DFT results

DFT (r2SCAN) run on AgAlSe₂ (silver aluminum selenide) (Ama2, #40), on the lattice of AgGaSe2 finished: nearest-neighbor distance averaged over all atoms = 2.431 Å, mean distance d_avg of the 4 nearest atoms from the Al site = 2.454 Å
DFT (PBEsol) run on PuF₃ (plutonium fluoride) (P6₃/mmc, #194), +2.4% uniaxial strain along [11-20], other dimensions held finished: nearest-neighbor distance averaged over all atoms = 2.342 Å, minimum first-shell distance around F = 2.334 Å, maximum first-shell bond length around fluorine = 2.701 Å
hybrid DFT (HSE06) run on Mg₂MnCdSeTe₃ (Pm, #6), on the lattice of Mg2CdHgSeTe3 finished: nearest-neighbor distance averaged over all atoms = 2.716 Å, mean distance d_avg of the 4 nearest atoms from the Mn site = 2.739 Å
DFT (r2SCAN) run on SrLaNaSTe₂ (Cmcm, #63), on the lattice of SrLaAgSTe2 finished: nearest-neighbor distance averaged over all atoms = 2.864 Å, mean distance d_avg of the 4 nearest atoms from the Na site = 2.770 Å
DFT (r2SCAN) run on Ga5Al2As4Bi3 (R3m), on the lattice of Ga5Al2As4Sb3 finished: nearest-neighbor distance averaged over all atoms = 2.497 Å, mean distance d_avg of the 4 nearest atoms from the Bi site = 2.639 Å
hybrid DFT (HSE06) run on antiferroelectric PbZrO₃, +3% biaxial strain in the (001) plane, other dimensions held finished: nearest-neighbor distance averaged over all atoms = 2.143 Å, minimum first-shell distance around Zr = 2.013 Å, maximum first-shell bond length around zirconium = 2.427 Å
hybrid DFT (HSE06) run on LiTlTiF₆ (lithium thallium titanium fluoride) (P312, #149), +3% biaxial strain in the (0001) plane, other dimensions held finished: nearest-neighbor distance averaged over all atoms = 2.017 Å, minimum first-shell distance around Tl = 2.895 Å, maximum first-shell bond length around thallium = 2.895 Å
DFT (PBEsol) run on RuPt2AgCu4 (R-3m), +1.5% biaxial strain in the (11-20) plane, other dimensions held finished: nearest-neighbor distance averaged over all atoms = 2.577 Å, minimum first-shell distance around Pt = 2.560 Å, maximum first-shell bond length around platinum = 3.053 Å
DFT (PBEsol) run on HgInAs (mercury indium arsenide) (C2/m, #12), +2.4% uniaxial strain along [001], other dimensions held finished: nearest-neighbor distance averaged over all atoms = 2.796 Å, minimum first-shell distance around As = 2.609 Å, maximum first-shell bond length around arsenic = 3.300 Å
DFT (PBEsol) run on Ba₂HfO₄ (barium hafnium oxide) (I4/mmm, #139), +1% biaxial strain in the (110) plane, other dimensions held finished: nearest-neighbor distance averaged over all atoms = 2.248 Å, minimum first-shell distance around O = 2.078 Å, maximum first-shell bond length around oxygen = 2.099 Å
DFT (r2SCAN) run on HfV₂NiSi₂ (hafnium vanadium nickel silicide) (R-3m, #166), on the lattice of TiV2NiSi2 finished: nearest-neighbor distance averaged over all atoms = 2.372 Å, mean distance d_avg of the 8 nearest atoms from the Hf site = 2.734 Å
DFT (r2SCAN) run on Hf-Sn compound HfSn₂ (Cmcm, #63), +1.5% shear strain between [001] and [010] finished: nearest-neighbor distance averaged over all atoms = 2.958 Å, minimum first-shell distance around Hf = 2.991 Å, maximum first-shell bond length around hafnium = 3.369 Å
hybrid DFT (HSE06) run on CdAs₂ (cadmium arsenide) (I4₁22, #98), +1.6% biaxial strain in the (100) plane, other dimensions held finished: nearest-neighbor distance averaged over all atoms = 2.544 Å, minimum first-shell distance around As = 2.438 Å, maximum first-shell bond length around arsenic = 2.762 Å
hybrid DFT (HSE06) run on M-type LuTaO4 (C2/c), +2% biaxial strain in the (100) plane, other dimensions held finished: nearest-neighbor distance averaged over all atoms = 1.961 Å, minimum first-shell distance around Ta = 1.866 Å, maximum first-shell bond length around tantalum = 1.949 Å
DFT (PBEsol) run on NaAuSe (sodium gold selenide) (P6₃/mmc, #194) finished: nearest-neighbor distance averaged over all atoms = 2.771 Å, unit cell dimension a = 4.386 Å, mean distance d_avg of the 3 nearest atoms from the Se site = 2.532 Å
hybrid DFT (HSE06) run on Ca₃GeO₅ (P-43m, #215), on the lattice of Sr3GeO5 finished: nearest-neighbor distance averaged over all atoms = 2.121 Å, mean distance d_avg of the 6 nearest atoms from the Ca site = 2.567 Å
HSE06+D3 run on Ne (Im-3m), +3% biaxial strain in the (001) plane, other dimensions held (remark: doubtful: two programs disagree under rVV10) finished: nearest-neighbor distance averaged over all atoms = 2.924 Å, minimum first-shell distance around Ne = 2.924 Å, maximum first-shell bond length around neon = 2.924 Å
DFT (PBEsol) run on B20 CrGe (P213), +1.5% uniaxial strain along [111], other dimensions held finished: nearest-neighbor distance averaged over all atoms = 2.389 Å, minimum first-shell distance around Cr = 2.384 Å, maximum first-shell bond length around chromium = 2.928 Å
r2SCAN+D3(BJ) run on 1T-TiSe₂ (P-3m1, #164), +1.5% uniaxial strain along [11-20], other dimensions held finished: nearest-neighbor distance averaged over all atoms = 2.545 Å, minimum first-shell distance around Se = 2.545 Å, maximum first-shell bond length around selenium = 2.557 Å
DFT (r2SCAN) run on Zr₂BC (Cmcm, #63), on the lattice of Zr2BN finished: nearest-neighbor distance averaged over all atoms = 2.162 Å, mean distance d_avg of the 6 nearest atoms from the C site = 2.306 Å
hybrid DFT (HSE06) run on Ga2Te5 (I4/m), +3% uniaxial strain along [100], other dimensions held finished: nearest-neighbor distance averaged over all atoms = 2.700 Å, minimum first-shell distance around Te = 2.647 Å, maximum first-shell bond length around tellurium = 3.034 Å
DFT (PBEsol) run on Cr-Pt compound CrPt₅ (P4/mmm, #123), +1% biaxial strain in the (001) plane, other dimensions held finished: nearest-neighbor distance averaged over all atoms = 2.675 Å, minimum first-shell distance around Pt = 2.617 Å, maximum first-shell bond length around platinum = 2.849 Å
rev-vdW-DF2 run on TiReSe₄ (titanium rhenium selenide) (P2/m, #10), on the lattice of TiMnSe4 finished: nearest-neighbor distance averaged over all atoms = 2.550 Å, mean distance d_avg of the 6 nearest atoms from the Re site = 2.550 Å
hybrid DFT (HSE06) run on MgCu₂SiSSe₃ (Cm, #8), +1.6% biaxial strain in the (001) plane, other dimensions held finished: nearest-neighbor distance averaged over all atoms = 2.303 Å, minimum first-shell distance around Cu = 2.334 Å, maximum first-shell bond length around copper = 2.480 Å
DFT (r2SCAN) run on V3Zn (Pm-3m), on the lattice of V3Ag finished: nearest-neighbor distance averaged over all atoms = 2.725 Å, mean distance d_avg of the 12 nearest atoms from the Zn site = 2.725 Å
r2SCAN+D3(BJ) run on CuS₂C₂O₆F₆ (P-1, #2), -1.5% uniaxial strain along [010], other dimensions held finished: nearest-neighbor distance averaged over all atoms = 1.426 Å, minimum first-shell distance around S = 1.433 Å, maximum first-shell bond length around sulfur = 1.460 Å
DFT (r2SCAN) run on CaMg2Co (Cmcm), on the lattice of CaMg2Ir finished: nearest-neighbor distance averaged over all atoms = 2.783 Å, mean distance d_avg of the 9 nearest atoms from the Co site = 2.818 Å
DFT (PBEsol) run on MgZnS₂ (magnesium zinc sulfide) (P-4m2, #115), +1.5% biaxial strain in the (001) plane, other dimensions held finished: nearest-neighbor distance averaged over all atoms = 2.385 Å, minimum first-shell distance around Zn = 2.363 Å, maximum first-shell bond length around zinc = 2.363 Å
DFT (r2SCAN) run on GaAlN₂ (gallium aluminum nitride) (Cm, #8), +1.5% biaxial strain in the (100) plane, other dimensions held finished: nearest-neighbor distance averaged over all atoms = 1.923 Å, minimum first-shell distance around Al = 1.903 Å, maximum first-shell bond length around aluminum = 1.922 Å
DFT (r2SCAN) run on SnTiO₃ (tin titanium oxide) (I4/m, #87), on the lattice of PbTiO3 finished: nearest-neighbor distance averaged over all atoms = 1.900 Å, mean distance d_avg of the 5 nearest atoms from the Sn site = 2.426 Å
DFT (r2SCAN) run on BeAg₂GeTe₄ (Ama2, #40), on the lattice of BeAg2SnTe4 finished: nearest-neighbor distance averaged over all atoms = 2.606 Å, mean distance d_avg of the 4 nearest atoms from the Ge site = 2.681 Å
HSE06+D3 run on CS2 (Pa-3), +1.6% biaxial strain in the (001) plane, other dimensions held finished: nearest-neighbor distance averaged over all atoms = 1.542 Å, minimum first-shell distance around S = 1.542 Å, maximum first-shell bond length around sulfur = 1.542 Å